N migration toward the interior of θ-CuAl2 at its Al-terminated (001) surface, N areal density 1.4 nm⁻², initial state: most stable surface site, final state: most stable subsurface site no deeper than 2.15 Å | BEEF-vdW + harmonic transition-state theory on rescaled rev-vdW-DF2 geometries and vibrations (remark: not checked against measurements) | log10 of the rate constant in s⁻¹ (200 °C) -3.7 | log10 of the rate constant in s⁻¹ (300 °C) -0.7 | log10 of the rate constant in s⁻¹ (400 °C) 1.3